Simulation summary

PBEsol run on In5P3AsSb (space group Cm, #8), biaxially strained by +0.75% in the (001) plane finished: lowest optical phonon at the zone centre (negative if imaginary) = 40.71 cm⁻¹
r²SCAN run on rubidium lanthanum bromide (Rb3LaBr6) (space group R-3, #148) finished: energy of formation = -2.23 eV/atom
r2SCAN+D3(BJ)-ATM+SOC run on In4NSb3 (space group Pmm2, #25) finished: volume = 28.7 Å³/atom
PBEsol run on Ag2PS4 (space group I-42m) finished: bulk modulus = 39 GPa
PET-OMat-S (machine-learned potential) run on SrAl2S4 (space group Cccm) finished: energy of formation = -1.47 eV/atom
HSE06 run on La3Cd intermetallic (space group Pm-3m, #221) (remark: doubtful) finished: density of states within about 0.2 eV of the Fermi level = 0.948 states/eV per atom, mean Fermi velocity = 4.214 10⁵ m/s
PBEsol run on lithium cobalt phosphide (LiCo6P4) (space group P-6m2, #187) finished: energy of formation = -0.75 eV/atom
PBEsol run on Ca2Zn2GeSn (space group P-6m2, #187), cell parameters taken from Sr2Zn2GeSn finished: lowest optical phonon at the zone centre (negative if imaginary) = 28.66 cm⁻¹